At the HSE06 level, O12P3SbTi in R3c shows a calculated band gap of 4.52 eV.

At the r2SCAN+U level, the sodium copper platinum oxide Na2CuPt2O6 in C2/m shows a calculated band gap of 1.91 eV.

At the HSE06 level, Bi2WO6 in P42/mnm shows a calculated band gap of 2.39 eV.

At the HSE06 level, the rubidium silver cerium fluoride Rb3Ag2CeF9 in P-3m1 shows a calculated band gap of 1.34 eV.

According to HSE06, Ca3F3Se in R-3 has a calculated band gap of 1.59 eV.

According to r²SCAN, Hf5MoZn4 intermetallic in P4/mmm has a calculated band gap of 0.00 eV.

At the HSE06 level, CrGeLi4O6 in C2 shows a calculated band gap of 2.46 eV.

At the HSE06 level, Bi2MnScO6 in C2/c shows a calculated band gap of 3.32 eV.

At the HSE06 level, the lithium radium antimonide LiRaSb in P6_3/mmc shows a calculated band gap of 1.37 eV.

At the HSE06 level, the barium yttrium iron oxide BaYFeO4 in Pnma shows a calculated band gap of 3.63 eV.

At the HSE06 level, F6O2V3 in P-1 shows a calculated band gap of 2.21 eV.

At the r²SCAN level, RhPt2Zn in P4/mmm shows a calculated band gap of 0.00 eV.

According to HSE06, the thallium manganese neptunium telluride Tl3MnNp2Te6 in C2/m has a calculated band gap of 0.00 eV.

At the r²SCAN level, the francium sodium hydride FrNaH2 in P4/nmm shows a calculated band gap of 3.01 eV.

According to HSE06, the ytterbium indium sulfide YbIn2S4 in Cccm has a calculated band gap of 1.52 eV.

At the r²SCAN level, AgAlGeO4 in I-4 shows a calculated band gap of 2.17 eV.

At the r2SCAN+U level, SrFe2IrO6(O2) in P-1 shows a calculated band gap of 0.00 eV.

At the r²SCAN level, Ge5TeY8 in I-4 shows a calculated band gap of 0.00 eV.

According to HSE06, HNS7 in Pnma has a calculated band gap of 3.62 eV.

According to HSE06, Ni2Pd13 intermetallic in P-1 has a calculated band gap of 0.00 eV.

According to r²SCAN, YCoSn2 intermetallic in Immm has a calculated band gap of 0.00 eV.

At the HSE06 level, the sodium thallium chloride Na3TlCl6 in C2 shows a calculated band gap of 3.71 eV.

According to r²SCAN, Cu6Zn intermetallic in R-3 has a calculated band gap of 0.00 eV.

According to HSE06, K2NaLiS2 in Ibam has a calculated band gap of 3.81 eV.

According to r2SCAN+rVV10, the bismuth selenide Bi2Se3 in C2/m has a calculated band gap of 0.60 eV. In the lab, Bi2Se3 (tetradymite, R-3m) shows a band gap of 0.27 eV (298 K).

According to HSE06, KSbP2Se6 in P21 has a calculated band gap of 2.58 eV.

According to HSE06, RbCoScCl6 in C2 has a calculated band gap of 4.49 eV.

According to HSE06, RbNa5P2 in Immm has a calculated band gap of 0.52 eV.

At the HSE06 level, PbCm2Br2 in P-3m1 shows a calculated band gap of 0.36 eV.

According to HSE06, Gd2GeAt2 in R-3m has a calculated band gap of 0.53 eV.

According to HSE06, Rb2Sb4S7 in P21/c has a calculated band gap of 1.86 eV.

At the HSE06 level, Cu3VSe2S2 in Cmm2 shows a calculated band gap of 1.79 eV.